DFT results

formula	space group	case	theory	result
tetragonal Mn5ZnGa4	P4/mmm	Ge_Ga center (site 1 of 2), with 12.5% germanium	r2SCAN	density of states within about 0.4 eV of the Fermi energy 0.561 states/eV per atom; electron spin polarization in an energy window around E_F -22.23 %; total spin magnetic moment of the cell 31 μ_B; max. atomic spin moment m_s 3.382 μ_B
In2Al3P3As2	Cm	-	r²SCAN+D3(BJ)-ATM	E_f -0.55 eV per atom